## hexagonal NbS (space group #187)
DFT (PBEsol) results
enthalpy of formation: -1.09 eV/atom

## CoPt2 (space group I4/mmm)
MS-B86bl results
remark: doubtful: it includes the strain energy of another functional's geometry
enthalpy of formation: -0.17 eV/atom

## tetragonal La<sub>2</sub>Ir<sub>3</sub>NiAs<sub>4</sub> (space group #115)
DFT (PBEsol) results
enthalpy of formation: -0.82 eV/atom

## B19 TiPd (space group Pmma)
RPA@PBEsol results
remark: doubtful: it includes the strain energy of another functional's geometry
enthalpy of formation: -0.57 eV/atom